Computed values

* 4H-SiC, Ta interstitial, 4H polytype, charge +2, spin 1/2, about Cs symmetry, nucleus: C with 3 Si at 1.84 to 1.93 Å and 1 Ta at 2.03 Å, 2.03 Å from the atom with the most spin: r2SCAN on HSE06 geometries N↑ − N↓ in the atom's Voronoi cell 0.083 electrons
* monoclinic HfO2 (space group P21/c), Si substitutional on Hf next to a N interstitial, charge +2, spin 1/2, about C1 symmetry, nucleus: Si with 4 O at 1.64 to 1.85 Å and 1 N at 1.78 Å, part of the defect, 1.78 Å from the atom with the most spin: DFT-HSE06 N↑ − N↓ in the atom's Voronoi cell 0.005 electrons, s contribution to the site's PAW-sphere spin magnetisation -0.003 electrons, net p-electron spin within the atom's projector augmented-wave sphere -0.005 electrons, d contribution to the site's PAW-sphere spin magnetisation 0.004 electrons